Computed values

A C atom (in C5HCuF6O2; bonded to 3 F and C; one of 2 alike) of the adsorbed product of the step O-H* + Cu(hfac)2 → O-Cu(hfac)* + Hhfac on hydroxylated α-cristobalite SiO2(101) (single silanols, 4.9 OH/nm²) (adsorbed at a surface density of 0.61 × 10¹⁴ per cm²) was studied in r²SCAN+rVV10 (remark: the product may have lower forms), where its bond length d(C-F) equals 1.34 angstrom, its r(C-C) equals 1.54 angstrom and its vertical distance above the highest heavy atom of the adsorbate-free surface equals 4.0 angstrom.